First-principles data

With r²SCAN, we obtain for Zr8Sn2C3N3 (P-3m1) an energy of formation of -1.27 eV per atom.
Calculations on C3H12B5NO10 (P-1) with r²SCAN+rVV10 yield an energy of formation of -1.36 eV per atom.
With r²SCAN, we obtain for HfZrZn2 (Fm-3m) an energy of formation of -0.28 eV per atom.
With r²SCAN+rVV10, we obtain for TlAgCeBr6 (P-31c) an energy of formation of -1.27 eV per atom.
Calculations on Ag2Au3 (I4/mmm) with r²SCAN yield an energy of formation of -0.07 eV per atom.
Calculations on Sr2Ag2USe5 (C2/m) with r²SCAN+rVV10 yield an energy of formation of -1.45 eV per atom.
Calculations on RbAuSe (Pmma) with r²SCAN+rVV10 yield an energy of formation of -0.81 eV per atom.
Calculations on LaNi2P4 (I4/mmm) with r²SCAN yield an energy of formation of -0.82 eV per atom.